Simulation summary

tetragonal tantalum phosphide (TaP) in I41md, free-standing 1.7 nm diameter [100] nanowire, modeled as a periodic Ta24P24 cell of 48 atoms; DFT-r2SCAN; broken-bond fraction of the ideal bulk-truncated structure (bulk bonds ≤ 3.03 Å): 13 %; fraction of atoms with CN < CN_bulk in the ideal bulk-truncated structure: 42 %
tetragonal Ru2Al3 in I4/mmm, free-standing 0.47 nm diameter [100] nanowire, modeled as a periodic Al2Ru2 cell of 4 atoms; DFT-r2SCAN; broken-bond fraction of the ideal bulk-truncated structure (bulk bonds ≤ 3.18 Å): 50 %; fraction of atoms with CN < CN_bulk in the ideal bulk-truncated structure: 100 %